formula; system; method; remark; result
hydroxylated hexagonal La2O3(0001), with 10.0 OH per nm²; reaction O-H* + HfCp(NMe2)3 → O-Hf(C5H5)(NMe2)2* + HNMe2 (first ligand exchange), 1.20 nm² cell; HSE06-D3(BJ)//r²SCAN+rVV10; -; "calculated thin-slab band gap including surface states before the reaction 4.36 eV; E_HOMO (slab, vs. vacuum, before reaction) -5.23 eV; lowest unoccupied eigenvalue of the slab prior to the step (E_vac = 0) -0.87 eV; calculated electronic gap of the thin slab model with its surface states in the TS structure 3.95 eV; calculated band gap of the thin slab after the reaction step (surface states included, any gas-phase product removed) 4.31 eV; vacuum-aligned highest occupied eigenvalue of the slab in the final state without any gas-phase product -5.17 eV"
the aqueous cleavage of the Si-Si bond of SiH(OH)-Si on an edge of a ten-atom cage cut from silicon and capped with H, as on a (100) face (a cluster model of silicon) by HF2⁻ with NH4⁺; 3 further explicit waters, etchant at 1 mol/L, its parts already together, associative path; PBE0-D3(BJ)/SMD//B3LYP-D4; this method missed its lab check; "Δ‡G at 25 °C (greatest increase from the reactants or any preceding local minimum) 66.6 kJ/mol; log10 of the pseudo-first-order Eyring rate constant per bond in s⁻¹ at 25 °C and 1 mol/L preassociated etchant 1.1"